First-principles data

According to r2SCAN + transition-state theory, V_O defect in amorphous InGaZnO₄ (simulation cell of 168 atoms, sample ID 7) (remark: a learned potential made the glass; not checked against measurements; corrected for the glass's own relaxation) has a trap-limited defect diffusivity at 100 °C as log10(D in cm²/s), EF at the CBM, trapping in charge state 0 of -18.4, a trap-limited defect diffusivity at 200 °C as log10(D in cm²/s), EF at the CBM, trapping in charge state 0 of -14.7, a trap-limited defect diffusivity at 300 °C as log10(D in cm²/s), EF at the CBM, trapping in charge state 0 of -12.2 and a trap-limited defect diffusivity at 400 °C as log10(D in cm²/s), EF at the CBM, trapping in charge state 0 of -10.6.